Task: estimate the r2SCAN+rVV10 result for amorphous Si$_{0.91}$Mg$_{0.09}$O$_{0.244}$N$_{1.111}$ (remark: a learned potential made the glass; this method failed its lab check; its conductivities tend to be low).
Answer: Allen-Feldman thermal conductivity (600 K) 1.67 W/(m K)

Q: What does r2SCAN+rVV10 give for amorphous 80SnO$_{2}$-20ZnO (mol%) (remark: a learned potential made the glass; this method failed its lab check; its conductivities tend to be low)?
A: The Allen-Feldman thermal conductivity (100 K) is 0.440 W/(m K), the Allen-Feldman thermal conductivity (150 K) is 0.588 W/(m K), the Allen-Feldman thermal conductivity (200 K) is 0.692 W/(m K), the Allen-Feldman thermal conductivity (250 K) is 0.765 W/(m K), the Allen-Feldman thermal conductivity (400 K) is 0.880 W/(m K) and the Allen-Feldman thermal conductivity (500 K) is 0.915 W/(m K).

Task: estimate the r2SCAN+rVV10 result for amorphous Si$_{90}$H$_{10}$ (mass density 2.199 g cm⁻³) (remark: a learned potential made the glass; this method failed its lab check; its conductivities tend to be low).
Answer: Allen-Feldman thermal conductivity (100 K) 0.400 W/(m K), Allen-Feldman thermal conductivity (150 K) 0.520 W/(m K), Allen-Feldman thermal conductivity (200 K) 0.588 W/(m K), Allen-Feldman thermal conductivity (250 K) 0.628 W/(m K), Allen-Feldman thermal conductivity (400 K) 0.681 W/(m K) and Allen-Feldman thermal conductivity (500 K) 0.695 W/(m K)

Task: estimate the r2SCAN+rVV10 result for amorphous Si$_{54}$N$_{46}$ (mass density 2.952 g cm⁻³) (remark: a learned potential made the glass; this method failed its lab check; its conductivities tend to be low).
Answer: Allen-Feldman thermal conductivity (100 K) 0.482 W/(m K), Allen-Feldman thermal conductivity (150 K) 0.756 W/(m K), Allen-Feldman thermal conductivity (200 K) 0.954 W/(m K), Allen-Feldman thermal conductivity (250 K) 1.09 W/(m K), Allen-Feldman thermal conductivity (400 K) 1.32 W/(m K) and Allen-Feldman thermal conductivity (500 K) 1.40 W/(m K)